Calculated properties

GaMg2 [P-62m] was studied in r2SCAN meta-GGA, where its bulk modulus B equals 51 GPa.
Np3Tl2TeO12 [P-1] was studied in r2SCAN+U, where its ΔE_hull equals 48 meV atom⁻¹ and its crystallographic density D_x equals 6.98 g/cm³.